{"formula": "Ba3CaAu", "sg": "Pm-3m", "xc": "vdW-DF-cx", "density of states within about 0.2 eV of the Fermi level [states/eV per atom]": 0.636, "shear modulus (Hill average) [GPa]": 8.46, "Young's modulus (Hill average) [GPa]": 22.73, "elastic constant C11 [GPa]": 43.30, "elastic constant C12 [GPa]": 14.57, "elastic constant C44 [GPa]": 5.85}